half-Heusler FeTiTe, at 300 K
functional: r²SCAN
κ<sub>lat</sub>: 24 W m⁻¹ K⁻¹
phonon thermal conductivity of the isotopically pure crystal: 26 W m⁻¹ K⁻¹
lattice thermal conductivity of a polycrystal with 100 nm grains: 14 W m⁻¹ K⁻¹
lattice thermal diffusivity α<sub>L</sub>: 11 mm²/s
C<sub>V</sub>/V: 2.26 MJ/(m³ K)
heat-capacity-weighted relative anharmonic linewidth (% of phonon frequency): 0.42

CdSiAsP in Cc, at 600 K
functional: r²SCAN
lattice thermal conductivity κ<sub>L</sub> in the a direction: 4.7 W m⁻¹ K⁻¹
b-axis lattice thermal conductivity: 3.8 W m⁻¹ K⁻¹
κ<sub>lat</sub> (c axis): 4.6 W m⁻¹ K⁻¹